Simulation summary

| compound | symmetry | system | theory | remark | result |
|---|---|---|---|---|---|
| SrMgPdGe2 (strontium magnesium palladium germanide) | I-4m2, No. 119 | - | HSE12 | - | density of states within about 0.4 eV of the Fermi level 0.263 states/eV per atom |
| Ba-Ag compound Ba3Ag8 | Immm, No. 71 | Pd-on-Ag substitution (site 1 of 4), substitution level 1/24 | r2SCAN+rVV10 | - | density of states within about 0.4 eV of the Fermi level 0.372 states/eV per atom |
| NbWMoSe6 (niobium tungsten molybdenum selenide) | Cm, No. 8 | As-on-Se substitution (site 3 of 6), substitution level 1/18 | GFN1-xTB (tight binding) | - | density of states within about 0.4 eV of the Fermi level 0.589 states/eV per atom |
| BeCu | Pm-3m | - | r2SCAN+rVV10 | - | density of states within about 0.4 eV of the Fermi level 0.247 states/eV per atom |
| Ag-Al compound Ag5Al6 | C2/m, No. 12 | Cd-on-Al substitution (next to 2 Ag and 10 Al), substitution level 1/18 | HISS+SOC | - | density of states within about 0.4 eV of the Fermi level 0.249 states/eV per atom |
| Ba4AsSe2 | Cmcm, No. 63 | - | HSE12s | - | density of states within about 0.4 eV of the Fermi level 0.531 states/eV per atom |
| Pt2CuAl3 | P-4m2 | neutral Al vacancy (next to 4 Pt), 24-atom cell | GGA-PBEsol | - | density of states within about 0.4 eV of the Fermi level 0.395 states/eV per atom |
| La-Y-Sc-Ga compound LaYScGa2 | F222, No. 22 | - | GGA-PBEsol | - | density of states within about 0.4 eV of the Fermi level 1.036 states/eV per atom; energy of mixing from LaSc2Ga2 and LaY2Ga2 in the I4/mmm structure 10.35 meV/atom |
| Mg3Y3CuZnGa | P3, No. 143 | neutral native Ga interstitial, 27-atom supercell | WC | - | density of states within about 0.4 eV of the Fermi level 0.631 states/eV per atom |
| hexagonal ZrO | P-62m | - | GGA-PBEsol | - | density of states within about 0.4 eV of the Fermi level 0.112 states/eV per atom |
| ordered Hf0.25Zr0.75Zn2 | P3m1, No. 156 | - | r2SCAN+SOC | - | density of states within about 0.4 eV of the Fermi level 0.914 states/eV per atom |
| Sr2Pd4P3Sb | P-4m2, No. 115 | neutral native Sb interstitial, 30-atom supercell | HSE | - | density of states within about 0.4 eV of the Fermi level 0.286 states/eV per atom |
| Fe-Co-Ni compound Fe7Co5Ni2 | P4/mmm, No. 123 | Al-on-Co substitution (site 2 of 3), x_Al = 20% | HISS | - | density of states within about 0.4 eV of the Fermi level 0.192 states/eV per atom; spin polarisation near the Fermi level 12.39 %; net spin moment of the cell 30.82 μB; largest spin moment on one atom 3.442 μB |
| Ru-Sn compound RuSn2 | I4/mcm, No. 140 | - | GGA-PBEsol | - | density of states within about 0.4 eV of the Fermi level 0.673 states/eV per atom |
| CoNb3S6 (cobalt niobium sulfide) | P6322, No. 182 | - | r2SCAN-L | - | density of states within about 0.4 eV of the Fermi level 0.477 states/eV per atom |
| 1T-HfTe2 | - | Pt-on-Hf substitution, substitution level 1/9 | r²SCAN | - | density of states within about 0.4 eV of the Fermi level 0.223 states/eV per atom |
| Mg3Y3PdCuGa | P3 | neutral N interstitial, 27-atom cell | r2SCAN+D3(BJ)-ATM+SOC | - | density of states within about 0.4 eV of the Fermi level 0.630 states/eV per atom |
| Ca2CuO3 (calcium copper oxide) | Immm, No. 71 | Y-on-Ca substitution, x_Y = 25% | MS0 | - | density of states within about 0.4 eV of the Fermi level 0.234 states/eV per atom |
| Nb-Rh-Ni compound NbRhNi4 | F-43m, No. 216 | - | LDA | - | density of states within about 0.4 eV of the Fermi level 1.216 states/eV per atom |
| Ba-Mg-Zn compound Ba3Mg4Zn4 | I-42m, No. 121 | La-on-Ba substitution, substitution level 1/9 | vdW-DF-C09 | - | density of states within about 0.4 eV of the Fermi level 0.785 states/eV per atom |
| cubic Laves phase UAl2 | - | Sr-on-U substitution, substitution level 1/8 | HSE | doubtful: the cells may be in different spin or electronic states, so their differences needn't come from the stated change | density of states within about 0.4 eV of the Fermi level 0.458 states/eV per atom; spin polarisation near the Fermi level 20.56 %; net spin moment of the cell 23.34 μB; largest spin moment on one atom 2.683 μB |
| Co4NiSi5 | P4/m | - | LDA | - | density of states within about 0.4 eV of the Fermi level 0.598 states/eV per atom; spin polarisation near the Fermi level -4.34 %; largest spin moment on one atom 0.143 μB |
| Y2TiInN (yttrium titanium indium nitride) | P4/mmm, No. 123 | vanadium-on-Ti substitution, x_V = 16.7% | LDA | - | density of states within about 0.4 eV of the Fermi level 0.745 states/eV per atom; spin polarisation near the Fermi level 5.26 %; net spin moment of the cell 6.192 μB; largest spin moment on one atom 1.817 μB |
| Ba-Zn-Al compound BaZn3Al4 | P4/mmm, No. 123 | - | GGA-PBEsol | doubtful | density of states within about 0.4 eV of the Fermi level 0.347 states/eV per atom |
| Mn-Pt-Cu compound MnPtCu2 | I4/mmm, No. 139 | - | OFR2 | - | density of states within about 0.4 eV of the Fermi level 0.391 states/eV per atom; spin polarisation near the Fermi level -11.30 %; largest spin moment on one atom 3.821 μB |
| Pt-Cu-Al compound PtCu2Al | P4/mmm, No. 123 | neutral Cu-on-Pt antisite, 32-atom supercell | r²SCAN | - | density of states within about 0.4 eV of the Fermi level 0.352 states/eV per atom |
| La2RhNi3Si4 (lanthanum rhodium nickel silicide) | P-4m2, No. 115 | neutral O interstitial, 30-atom supercell | HSE | - | density of states within about 0.4 eV of the Fermi level 0.390 states/eV per atom |
| WC-type HfS | - | Se-on-S substitution, substitution level 1/18 | GGA-PBEsol | - | density of states within about 0.4 eV of the Fermi level 0.113 states/eV per atom |
| SrSnCdSb2 (strontium tin cadmium antimonide) | Cmc21, No. 36 | - | HSE | - | density of states within about 0.4 eV of the Fermi level 0.094 states/eV per atom |
| Ta-Fe-Co compound Ta2Fe3Co | R-3m, No. 166 | neutral O interstitial, 24-atom supercell | r²SCAN | - | density of states within about 0.4 eV of the Fermi level 1.005 states/eV per atom; spin polarisation near the Fermi level 1.41 %; net spin moment of the cell 30.24 μB; largest spin moment on one atom 2.528 μB |
| Sc-Zn-Al compound Sc2ZnAl3 | Pmm2, No. 25 | neutral Sc monovacancy (next to 10 Al, 2 Sc and 2 Zn), 36-atom supercell | GGA-PBEsol | - | density of states within about 0.4 eV of the Fermi level 0.533 states/eV per atom |
| La7In | Fm-3m | Ga substituting for In, 1 in 4 | GGA-PBEsol | - | density of states within about 0.4 eV of the Fermi level 1.354 states/eV per atom |